At the r2SCAN+rVV10 level, ordered Hg0.5Cd0.5Te in Cm, No. 8 shows an energy separation between the two highest valence bands of 0.00 eV.
According to DFT (r2SCAN), Sr2PdGe in Amm2, No. 38 has a second-order elastic constant C44 of 22.2 GPa, a second-order elastic constant C55 of 15.4 GPa and a second-order elastic constant C66 of 7.4 GPa.
According to DFT (r2SCAN), PtCu2Zn in P4/mmm, No. 123 has a mean atomic volume of 12.9 A^3/atom.
At the DFT (r2SCAN) level, Pd3Cu12Au in P4/mmm, No. 123 shows an absorption cross section per unit volume of a small sphere in water from 400 to 700 nm of 21 μm²/μm³ and an absorption cross section per unit volume of a small sphere in water from 700 to 1350 nm of 3.9 μm²/μm³.